Computed values

| Formula | Symmetry | System | Theory | Remark | Formation energy per atom [eV per atom] |
|---|---|---|---|---|---|
| Hf3Se5Te | Cm | sheet, 1 layer | PBE+D3(BJ) | - | -1.14 |
| Ta5Sb4 | I4/m, no. 87 | - | PET-OMAD-S (machine-learned potential) | - | -0.20 |
| ordered Ta0.25Nb0.75P | Pmm2, no. 25 | - | PET-OMat-S (machine-learned potential) | - | -0.98 |
| ordered In0.5Ga0.5Sb0.25P0.75 | R3m, no. 160 | - | PET-MAD-S 1.6 (machine-learned potential) | - | -0.29 |
| ScIn2Al3N6 | Cm, no. 8 | - | PET-OMat-S (machine-learned potential) | - | -0.92 |
| Ca12Si3GeO4 | Pmm2 | - | SevenNet-0+D3(BJ) (machine-learned potential) | - | -1.62 |
| HfZr2SnO8 | P-42m, no. 111 | - | DFT (PBE) | - | -2.97 |
| Sb4SeS3Te2 | Pm | - | PBE+D3(BJ) | - | -0.27 |
| ordered Ba0.5Sr0.5HfO3 | Cmmm, no. 65 | - | DFT (PBE) | doubtful | -3.39 |
| ordered Mg0.25Cd0.25Zn0.5O | Pm, no. 6 | - | DFT (PBE) | - | -1.62 |
| SnSi2 | P3m1, no. 156 | - | DFT (PBEsol) | - | 0.15 |
| MnCoB2 | Pmc2_1, no. 26 | - | SevenNet-0 (machine-learned potential) | - | -0.44 |